Ta2ReFeAl2 (Cmcm), (001) surface
functional: r2SCAN meta-GGA
surface energy: 2.57 J m⁻²

KCu2NbSe4 (Ama2)
functional: derived from HSE06, and from the study of doping limits (r²SCAN+rVV10, against HSE06's band edges)
width of the Fermi-level window between the doping limits: 1.94 eV